Computed values

| crystal | space group | system | theory | remark | result | expt. |
|---|---|---|---|---|---|---|
| ZrSi2 | Cmcm | (011) surface, outer planes as cut: Si2/Zr/Si/Si at depths of 0.0/0.5/0.7/1.1 Å, axes: 3.7 × 14.8 × 3.7 Å | r²SCAN+rVV10//rev-vdW-DF2 | not checked against measurements; the surface reconstructs far from this termination | surface energy (at mid-range chemical potentials) 1.8 J/m^2 | - |
| free-standing Hf0.5Zr0.5O2 slab (parent phase: tetragonal P42/nmc, orientation: (110), cation layers: 8) | - | indexed on a 3.6 × 3.6 × 5.2 Å cell, Hf and Zr in alternate planes, in-plane lattice relaxed, with areas as cut, bare | r²SCAN on r²SCAN+rVV10 geometries | not checked against measurements | surface energy (mean of both faces) 1.7 J/m^2; ΔE vs. bulk monoclinic (P21/c) 471.0 meV per cation; ΔE_bulk of the parent phase relative to the m-phase (P21/c) 114.1 meV per cation; magnitude of the vacuum-level step across the film 0.01 eV | - |
| β-Ga2O3(010) slab in vacuum (10 cation layers, bulk space group C2/m) | - | clean surfaces, biaxial strain ε = -2%, indices of the 12.2 × 3.0 × 5.8 Å bulk cell | r²SCAN on r²SCAN+rVV10 geometries | not checked against measurements | surface energy (mean of both faces, relative to the equally strained crystal) 1.7 J/m^2; energy relative to the bulk β (C2/m) phase without strain 389.2 meV per cation; energy of the equally strained crystal that it was cut from relative to the bulk β (C2/m) phase without strain 31.2 meV per cation; magnitude of the vacuum-level step across the film 0.00 eV | - |
| unsupported monoclinic θ-Al2O3(100) film (C2/m, 6 cation layers) | - | planes indexed in a 11.8 × 2.9 × 5.6 Å lattice, (2×1) surface mesh, loading of 2 HF/33 Å² on each face | r²SCAN on r²SCAN+rVV10 geometries | not checked against measurements | surface energy (mean of both faces, relative to the crystal and free HF at 0 K) -0.4 J/m^2; total energy referenced to the bulk alpha phase (corundum structure, R-3c) and isolated HF molecules (T = 0 K) -13.0 meV per cation; energy of the crystal that it was cut from relative to the bulk α (corundum, R-3c) phase 54.6 meV per cation; mean HF uptake energy per molecule, relative to the adsorbate-free film (negative if downhill) -1.216 eV | - |
| free-standing rutile (P42/mnm) SnO2(001) slab with 8 cation layers | - | before adsorption | PBEsol on r²SCAN+rVV10 geometries | not checked against measurements | surface energy (mean of both faces) 2.0 J/m^2; energy with the rutile-structured bulk (P42/mnm) taken as zero 693.3 meV per cation; magnitude of the vacuum-level step across the film 0.00 eV | - |
| a free-standing (01-11) film of 2 cation layers cut from hexagonal (P-3m1) La2O3 | - | indexed on a 3.9 × 3.9 × 6.1 Å cell, bare | r²SCAN on r²SCAN+rVV10 geometries | not checked against measurements | surface energy (mean of both faces) 0.7 J/m^2; energy relative to the bulk hexagonal (P-3m1) phase 617.7 meV per cation; magnitude of the vacuum-level step across the film 0.00 eV | - |
| MoSi2 | - | (530) face, C11b structure, unreconstructed, vicinal to (110) | r²SCAN+rVV10 on rescaled PBEsol geometries | not checked against measurements | surface energy 2.8 J/m^2 | - |
| substrate-free HfO2 film with a thickness of 6 cation layers, cut parallel to the (100) plane of the polar Pca21 crystal | - | polar axis along c, 1 O per surface replaced by 2 F each, per 25 Å² cell | LDA on r²SCAN+rVV10 geometries | not checked against measurements | surface energy (mean of both faces, relative to the crystal and free HF and H2O at 0 K) 0.1 J/m^2; formation energy relative to bulk monoclinic P21/c and gas-phase HF and H2O at 0 K 75.2 meV per cation; ΔE_bulk of the parent phase relative to the m-phase (P21/c) 48.6 meV per cation; formation energy of the F-substituted slab from the clean slab and HF with loss of H2O, per O replaced by 2 F (negative if favourable) -2.855 eV; magnitude of the vacuum-level step across the film 0.00 eV | - |
| a free-standing (001) film of 2 cation layers cut from tetragonal (P42/nmc) ZrO2 | - | indexed on a 3.6 × 3.6 × 5.2 Å cell, bare | r²SCAN on r²SCAN+rVV10 geometries | not checked against measurements | surface energy (mean of both faces) 1.3 J/m^2; ΔE vs. bulk monoclinic (P21/c) 1120.1 meV per cation; ΔE_bulk of the parent phase relative to the m-phase (P21/c) 79.8 meV per cation; magnitude of the vacuum-level step across the film 0.00 eV | - |
| Al | Fm-3m | (401) face, non-reconstructed, misoriented from the (100) plane | LDA on rescaled PBEsol geometries | not checked against measurements | surface energy 1.2 J/m^2 | Al (Fm-3m): mean surface energy = 1.08 J/m² (at the melting point) |
| (0001)-cut slab of B4 (wurtzite, P63mc) AlN with 4 cationic layers and vacuum on both sides | - | 2×2 lateral cell of 33 Å², positive face decorated with OH⁻ and negative face with H⁺, 3 per face per cell | HSE06 on r²SCAN+rVV10 geometries | not checked against measurements | surface energy (mean of both faces, relative to the crystal and free H2O at 0 K) -0.1 J/m^2; excess energy over bulk wurtzite (space group P63mc) and isolated H2O at 0 K -16.1 meV per cation | - |
| IrSi | Pnma | (100) face, outer planes as cut: Si/Si/Ir2/Si at depths of 0.0/0.7/1.8/2.8 Å, axes: 5.6 × 3.3 × 6.3 Å | rev-vdW-DF2 | not checked against measurements | surface energy (at mid-range chemical potentials) 2.4 J/m^2; surface energy (Si-poor limit) 2.7 J/m^2; surface energy (Si-rich limit) 2.1 J/m^2 | - |
| TaSi2 | P6422 | (11-21) face, outer planes as cut: Si/TaSi/TaSi2/TaSi at depths of 0.0/0.1/0.4/0.8 Å | RPBE//rev-vdW-DF2 | not checked against measurements | surface energy 1.8 J/m^2 | - |
| free-standing rutile (P42/mnm) GeO2(110) slab with 4 cation layers | - | under -2% biaxial strain, clean surfaces | PBEsol on r²SCAN+rVV10 geometries | not checked against measurements | surface energy (mean of both faces, relative to the equally strained crystal) 1.0 J/m^2; energy relative to the bulk rutile (P42/mnm) phase without strain 324.6 meV per cation; energy of the equally strained crystal that it was cut from relative to the bulk rutile (P42/mnm) phase without strain 68.3 meV per cation; magnitude of the vacuum-level step across the film 0.00 eV | - |
| HfSi | Pnma | (111) surface, outer planes as cut: Hf/Si/Si/Hf at depths of 0.0/0.7/1.0/1.7 Å, axes: 6.9 × 3.8 × 5.2 Å | RPBE//rev-vdW-DF2 | not checked against measurements | surface energy 2.0 J/m^2 | - |
| a free-standing (100) film of 7 cation layers cut from rock salt (Fm-3m) MgO | - | 3×3 cell, bare | one-shot HSE06 on r²SCAN+rVV10 orbitals and geometries | not checked against measurements | surface energy (mean of both faces) 1.0 J/m^2; energy relative to the bulk rock salt (Fm-3m) phase 152.9 meV per cation | - |
| free-standing rutile (P42/mnm) TiO2(001) slab with 16 cation layers | - | before adsorption | LDA on r²SCAN+rVV10 geometries | not checked against measurements | surface energy (mean of both faces) 1.6 J/m^2; magnitude of the vacuum-level step across the film 0.01 eV | - |
| (0001)-cut slab of B4 (wurtzite, P63mc) ZnO with 3 cationic layers and vacuum on both sides | - | 2×2 cell, with 1 × (O²⁻ added on the positive face and O²⁻ taken off on the negative face) per 36 Å² cell | LDA on r²SCAN+rVV10 geometries | not checked against measurements | surface energy (mean of both faces) 1.6 J/m^2; energy referenced to the bulk hexagonal wurtzite (P63mc) crystal 613.4 meV per cation; vacuum level difference between the polar faces (positive minus negative) -0.21 eV | - |
| NiSi2 | Fm-3m | (311) face, outer planes as cut: Si/Si/Ni/Si at depths of 0.0/0.8/1.2/1.6 Å | r²SCAN+rVV10//rev-vdW-DF2 | not checked against measurements | surface energy (at mid-range chemical potentials) 1.8 J/m^2 | - |
| RhAl | Pm-3m | (110) face | r²SCAN+rVV10//rev-vdW-DF2 | not checked against measurements | surface energy 2.3 J/m^2 | - |
| Al3Ta | I4/mmm | (110) face, outer planes as cut: AlTa/Al2/AlTa/Al2 at depths of 0.0/1.4/2.7/4.1 Å, axes: 3.8 × 3.8 × 8.6 Å | RPBE//rev-vdW-DF2 | not checked against measurements | surface energy (at mid-range chemical potentials) 2.5 J/m^2 | - |
| VAl3 | I4/mmm | (103) surface, outer planes as cut: Al/Al/Al/V at depths of 0.0/0.6/1.1/1.7 Å, axes: 3.8 × 3.8 × 8.3 Å | optB88-vdW//rev-vdW-DF2 | not checked against measurements | surface energy (at mid-range chemical potentials) 1.6 J/m^2 | - |
| WSi2 | I4/mmm | (102) surface, outer planes as cut: Si/Si/W/Si at depths of 0.0/0.4/0.8/1.2 Å, axes: 3.2 × 3.2 × 7.9 Å | rev-vdW-DF2 | not checked against measurements | surface energy (at mid-range chemical potentials) 2.6 J/m^2; surface energy (Si-poor limit) 2.8 J/m^2; surface energy (Si-rich limit) 2.5 J/m^2 | - |